First-principles data

tetragonal WSe3 (tungsten triselenide) (P-42_1m, #113) by DFT (LDA) (remark: doubtful: it includes the strain energy of another functional's geometry) -> energy relative to the P4/ncc structure 288.6 meV/atom